First-principles data

| Formula | Symmetry | Case | observed | Functional | Result |
|---|---|---|---|---|---|
| ordered Mg0.5Cd0.5S | R-3m | - | - | r2SCAN+rVV10 | E_form -1.20 eV/atom |
| Ni8Pt8B | I4/mmm | (111) face, slab: large | - | r2SCAN | E_ads of H2O (r2SCAN) -0.66 eV; E_ads of NH3 (r2SCAN) -1.45 eV; H2O adsorption energy minus NH3 adsorption energy with the r2SCAN meta-GGA functional 0.79 eV |
| hexagonal close-packed xenon | - | (20-21) face | Xe (solid, Fm-3m): ionisation energy 9.7 eV (photoemission threshold) | r2SCAN+rVV10 | ionisation energy 7.89 eV |
| SrNbO3 | P21/c | - | - | r2SCAN | bulk modulus B 102 GPa |
| WMo2Si | P42/mmc | - | - | vdW-DF-cx | E_form -0.25 eV/atom |
| Ta49As6Se17 | P1 | - | - | r2SCAN+rVV10 | net magnetic moment μ 0.00 Bohr magnetons per atom |
| Ca3Sc8ThO16 | Pm | - | - | r2SCAN | net magnetic moment μ 0.00 Bohr magnetons per atom |
| rock-salt TaC | Fm-3m | - | formation enthalpy -143.09 kJ/mol, or -0.74153 eV/atom (298 K) | PBEsol | E_form -0.68 eV/atom |
| Ca11ThC24 | C2/m | - | - | r2SCANh | net magnetic moment μ 0.00 Bohr magnetons per atom |
| Sc2AlSi2 | P4/mbm | - | - | PBEsol | volume per atom 17.0 A^3/atom |
| Ca5N3 | C2/m | (100) surface | - | r2SCAN | molecular CH4 adsorption energy (DFT, r2SCAN) -0.07 eV |
| Lu5Si4 | Pnma | - | - | r2SCAN | E_form -0.78 eV/atom |
| YTc3B2 | P6/mmm | - | - | r2SCAN | volume per atom 13.8 A^3/atom |
| TaCoNi2 | Cmcm | (001) surface | - | RPBE | Ead of H using RPBE -0.70 eV; Ead of N using RPBE -0.40 eV; RPBE adsorption energy difference E_ads(H) − E_ads(N) -0.30 eV |
| Ga3BN4 | Cm | - | - | r2SCAN+rVV10 | mass density 5.80 g/cm3; signed distance to the hull of all other phases (positive above) 259 meV/atom; cohesion energy 4.95 eV/atom |
| Lu2CuGa3 | P3m1 | (01-12) face | - | r2SCAN | surface energy per unit area 1.40 J/m2 |
| barium tetragermanate-type BaSi4O9 | P321 | (11-21) face | - | r2SCAN | surface energy per unit area 1.17 J/m2 |
| SrY5ZnS5 | P4/nmm | - | - | r2SCAN | net magnetic moment μ 0.00 Bohr magnetons per atom |
| LaPaO4 | I41/amd | - | - | PBEsol | net magnetic moment μ 0.00 Bohr magnetons per atom |
| Ti2FeCo3GaGe | P4/nmm | neutral missing Fe atom (V_Fe) | - | r2SCAN | ΔM_tot per vacancy 1.9 μB |
| BiMg16Si7O31F | Cm | - | - | r2SCAN0 | net magnetic moment μ 0.00 Bohr magnetons per atom |
| Si7C7H9 | Cm | - | - | HSE06 | calculated band-gap energy 3.46 eV |
| Sr5Rh16O32 | Cm | - | - | r2SCAN | Wulff-shape surface energy Σγ_hkl A_hkl/ΣA_hkl 0.61 J/m2; dominant facet family's share of the equilibrium crystal shape (ECS) area 67 %; Wulff shape flatness 4.03; elongation of the Wulff polyhedron 1.13; formation energy of a 5 nm nanoparticle -1.226 eV/atom |
| Sc3Sb2Se | Immm | - | - | r2SCAN+rVV10 | calculated band-gap energy 0.00 eV |